| compound | symmetry | system | method | remark | result |
|---|---|---|---|---|---|
| L10 FePt | P4/mmm | - | PBEsol+DMFT | - | largest lasting magnetic moment of any d shell in the paramagnetic regime 2.661 μB; max. instantaneous d moment 2.867 μB |
| TiCoSi | P-62m | - | PBEsol+DMFT | - | largest lasting magnetic moment of any d shell in the paramagnetic regime 0.163 μB; max. instantaneous d moment 1.608 μB |
| Mn2CoZn | - | (110) film, about 8 Å thick, with Ge for the outermost Zn | PBEsol+DMFT | - | largest lasting magnetic moment of any d shell in the paramagnetic regime 3.322 μB; max. instantaneous d moment 3.531 μB |
| FeRh4 | I4/mmm | neutral interstitial N atom, 25-atom simulation cell | PBEsol+DMFT | not the ground state | largest lasting magnetic moment of any d shell in the paramagnetic regime 2.280 μB; max. instantaneous d moment 2.667 μB |
| VTiSi4 | F222 | - | PBEsol+DMFT | - | largest lasting magnetic moment of any d shell in the paramagnetic regime 0.135 μB; max. instantaneous d moment 1.836 μB; mass enhancement factor 1.148 |
| NiC4N6 | P42/mnm | Sb-for-Ni substitution, on 1 of 4 sublattice sites | PBEsol+DMFT | - | largest lasting magnetic moment of any d shell in the paramagnetic regime 1.823 μB; max. instantaneous d moment 1.891 μB |
| 8H-SiC | P63mc | Fe substituting for Si (site 1 of 4), 12.5% Fe | PBEsol+DMFT | - | largest lasting magnetic moment of any d shell in the paramagnetic regime 0.401 μB; max. instantaneous d moment 1.760 μB |
| rock-salt MnN | - | - | PBEsol+DMFT | not the ground state | largest lasting magnetic moment of any d shell in the paramagnetic regime 3.731 μB; max. instantaneous d moment 3.904 μB |
| Cr3Fe | R-3m | (0001) surface, 4.8 Å film | PBEsol+DMFT | - | largest lasting magnetic moment of any d shell in the paramagnetic regime 1.849 μB; max. instantaneous d moment 2.421 μB; mass enhancement factor 2.116 |
| V2WMoTe8 | P3m1 | neutral Te vacancy (site 7 of 8), 48-atom cell | PBEsol+DMFT | - | largest lasting magnetic moment of any d shell in the paramagnetic regime 1.096 μB; max. instantaneous d moment 2.262 μB |
| V3Te | Pm-3n | I-for-Te substitution, on 1 of 8 sublattice sites | PBEsol+DMFT | - | largest lasting magnetic moment of any d shell in the paramagnetic regime 0.178 μB; max. instantaneous d moment 1.924 μB |
| MnFe5Al6 | Cmmm | - | PBEsol+DMFT | - | largest lasting magnetic moment of any d shell in the paramagnetic regime 2.498 μB; max. instantaneous d moment 2.858 μB |
| alpha-V2O5 | Pmmn | - | PBEsol+DMFT | - | largest lasting magnetic moment of any d shell in the paramagnetic regime 0.034 μB; max. instantaneous d moment 1.461 μB |
| full-Heusler Co2FeSi | - | Li-for-Co substitution, on 1 of 16 sublattice sites | PBEsol+DMFT | - | largest lasting magnetic moment of any d shell in the paramagnetic regime 2.450 μB; max. instantaneous d moment 2.672 μB |
| Hf2Ta2CN3 | P-3m1 | Mo-for-Ta substitution, on 1 of 8 sublattice sites | PBEsol+DMFT | - | largest lasting magnetic moment of any d shell in the paramagnetic regime 0.075 μB; max. instantaneous d moment 1.677 μB |
| cubic spinel CuRh2O4 | - | P-for-O substitution, on 1 of 16 sublattice sites | PBEsol+DMFT | - | largest lasting magnetic moment of any d shell in the paramagnetic regime 0.198 μB; max. instantaneous d moment 1.261 μB |